DFT results

AM05 predicts that CsK2I2Br [Cmmm] (remark: doubtful: it includes the strain energy of another functional's geometry) has a CsK2Br3–CsK2I3 mixing energy (I4/mmm endmembers as reference) of 15.44 meV per atom.